DFT results

KScC2O6 in R-3 | DFT-LDA | heat of formation -2.38 eV atom⁻¹
Zr3TaCN3 in Amm2 | r2SCAN meta-GGA | heat of formation -1.56 eV atom⁻¹
tetragonal CuRh₂RuSc₈ in I4/mmm, tetragonal | SOGGA11 | heat of formation -0.48 eV atom⁻¹
monoclinic ordered PbSe₀.₅S₀.₂₅Te₀.₂₅ in Cm, monoclinic | r2SCAN meta-GGA | heat of formation -0.63 eV atom⁻¹